Within ωB97X-D3(BJ), gaseous SBr2⁺ (doublet, cation of: sulfur dibromide) is found to have an ω_harm (mode 1 of 3, numbered by increasing wavenumber) of 153 cm^-1, an ω_harm (mode 2 of 3, numbered by increasing wavenumber) of 476 cm^-1 and an ω_harm (mode 3 of 3, numbered by increasing wavenumber) of 514 cm^-1.
The band of the antisymmetric N-H stretch of NH2 bonded to Si (2 modes per cell) at the reacting site after the step N-H* + HfCl4 → N-HfCl3* + HCl on 2×1-reconstructed (100) face of silicon with each row consisting of identically oriented NH2–Si–Si–H dimers (simulation cell of 1.2 nm²) was studied in r²SCAN+rVV10 (remark: the product may have lower forms), where its mean harmonic wavenumber weighted by IR intensity equals 3579 cm^-1, its Morse estimate of the anharmonic vibrational wave number equals 3420 cm^-1 and its vibrational wavenumber in the harmonic approximation with hydrogen exchanged for deuterium equals 2637 cm^-1.
Within PBEsol at r²SCAN's lattice, N at an interstitial site complexed with a C interstitial in 4H-SiC (P63mc, #186) (4H polytype, charge -1, C1 symmetry, local vibrational mode: the 3rd highest of 7) is found to have a wave number within the harmonic approximation of 1068 cm^-1.
Within HSE06 at r²SCAN's lattice, H at an interstitial site complexed with a vacancy on the Al sublattice in w-AlN (charge -2, Cs symmetry, local vibrational mode: the 2nd highest of 3, a bend or wag of H across its bond to N) is found to have a wave number within the harmonic approximation of 1015 cm^-1.
The band of the bend of OH bonded to two Al (the highest in wavenumber of 3 such; one mode per cell) at the reacting site before the step O-H* + SiMe2(NMe2)2 → O-SiMe2(NMe2)* + HNMe2 on hydroxylated α-Al2O3(0001) (15.3 bridging OH/nm²) (simulation cell of 1.4 nm²) was studied in rev-vdW-DF2 (remark: such values missed their lab check in r2SCAN+rVV10), where its wave number (harmonic) equals 914 cm^-1.
N at the O position in bixbyite In2O3 (charge +2, C1 symmetry, local vibrational mode: the only one, mainly a stretch of O-N) was studied in DFT-r2SCAN (remark: its lab check passed, but had no case like this), where its wave number within the harmonic approximation equals 958 cm^-1, its harmonic frequency ω with nitrogen-15 substituted for the defect's nitrogen-14 atom equals 941 cm^-1 and its harmonic vibrational frequency with ¹⁸O substituted for ¹⁶O at an O site 1.41 Å from the defect N atom equals 934 cm^-1.
gaseous SbHF2⁺ (doublet, rearranged, cation of: difluorohydridoantimony) was studied in ωB97X-D3(BJ), where its ω_harm (mode 1 of 6, numbered by increasing wavenumber) equals 128 cm^-1, its ω_harm (mode 2 of 6, numbered by increasing wavenumber) equals 216 cm^-1, its ω_harm (mode 3 of 6, numbered by increasing wavenumber) equals 263 cm^-1, its ω_harm (mode 4 of 6, numbered by increasing wavenumber) equals 520 cm^-1, its ω_harm (mode 5 of 6, numbered by increasing wavenumber) equals 705 cm^-1 and its ω_harm (mode 6 of 6, numbered by increasing wavenumber) equals 3859 cm^-1.
The band of the antisymmetric C-H stretch of CH2 bonded to C and N (2 modes per cell) at the reacting site before the step O-H* + O-Hf(NEtMe)3* → (O)2Hf(NEtMe)2* + HNEtMe (earlier: Hf(NEtMe)4 binds at O-H and loses NEtMe as HNEtMe) on a-SiO2 surface at a coverage of 4.1 OH/nm² (simulation cell of 1.5 nm²) was studied in DFT-PBEsol (remark: such values missed their lab check in r2SCAN+rVV10; one small patch, and a learned potential made the glass), where its mean harmonic wavenumber weighted by IR intensity equals 2900 cm^-1.
Within ωB97X-D3(BJ), gaseous COCl2 (name: carbonyl chloride) is found to have an ω_harm (mode 1 of 6, numbered by increasing wavenumber) of 308 cm^-1, an ω_harm (mode 2 of 6, numbered by increasing wavenumber) of 456 cm^-1, an ω_harm (mode 3 of 6, numbered by increasing wavenumber) of 597 cm^-1, an ω_harm (mode 4 of 6, numbered by increasing wavenumber) of 605 cm^-1, an ω_harm (mode 5 of 6, numbered by increasing wavenumber) of 890 cm^-1 and an ω_harm (mode 6 of 6, numbered by increasing wavenumber) of 1901 cm^-1.
H at an interstitial site complexed with Zn at the Ga position in wurtzite GaN (charge 0, C3v symmetry, local vibrational mode: the 3rd highest of 3, mostly of atoms other than the defect's H, in a phonon gap) was studied in PBEsol at r²SCAN's lattice (remark: its lab check passed, but had no case like this), where its wave number within the harmonic approximation equals 493 cm^-1.
Within PBEsol at r²SCAN's lattice, C on O's site next to interstitial H in monoclinic ZrO2 (P21/c) (charge -1, at a 4-fold site of O, C1 symmetry, local vibrational mode: the 2nd highest of 2, a bend or wag of H across its bond to C) (remark: the structure may be metastable in r2SCAN) is found to have a wave number within the harmonic approximation of 955 cm^-1.
H at an interstitial site complexed with a vacancy on the As sublattice in zinc-blende AlAs (F-43m, #216) (charge -2, Cs symmetry, local vibrational mode: the highest of 4, mainly a stretch of Al-H) was studied in RPBE at r²SCAN's lattice (remark: rough, as the stretch pulls hard on its neighbours), where its harmonic mode frequency ω (64-site supercell, Brillouin zone sampled at one point) equals 1849 cm^-1.
H at an interstitial site complexed with C at the Si position in beta-Si3N4 (charge +1, C1 symmetry, local vibrational mode: the highest of 5, mainly a stretch of N-H) was studied in DFT-r2SCAN, where its wave number within the harmonic approximation equals 3607 cm^-1, its harmonic wavenumber with deuterium substituted for the hydrogen atom of the defect equals 2628 cm^-1 and its harmonic vibrational frequency with one ¹⁴N atom 1.00 Å from the defect's H replaced by ¹⁵N equals 3600 cm^-1.
Within rev-vdW-DF2, the band of the scissor of AsH2 bonded to Si (one mode per cell) at the reacting site after the step AsH3(g) → AsH2* + H* (at the two atoms of one dimer (bare Si and bare Si)) on clean Si0.5Ge0.5(001)-2×1 (simulation cell of 2.5 nm²) (remark: the product may have lower forms) is found to have a wave number (harmonic) of 937 cm^-1.
The band of the up-and-down vibration of H bonded to three Ru (one mode per cell) at the reacting site before the step F* + H* → HF (earlier: HF dissociates at a bond to H) on bare (0001)-oriented Ru (simulation cell of 1.0 nm²) was studied in r²SCAN+rVV10 (remark: such values missed their lab check in r2SCAN+rVV10), where its wave number (harmonic) equals 1124 cm^-1 and its vibrational wavenumber in the harmonic approximation with hydrogen exchanged for deuterium equals 795 cm^-1.
gaseous HfF3⁺ (singlet, cation of: hafnium trifluoride) was studied in ωB97X-D3(BJ), where its ω_harm (mode 1 of 6, numbered by increasing wavenumber) equals 121 cm^-1, its ω_harm (mode 2 of 6, numbered by increasing wavenumber) equals 176 cm^-1, its ω_harm (mode 3 of 6, numbered by increasing wavenumber) equals 182 cm^-1, its ω_harm (mode 4 of 6, numbered by increasing wavenumber) equals 727 cm^-1, its ω_harm (mode 5 of 6, numbered by increasing wavenumber) equals 728 cm^-1 and its ω_harm (mode 6 of 6, numbered by increasing wavenumber) equals 753 cm^-1.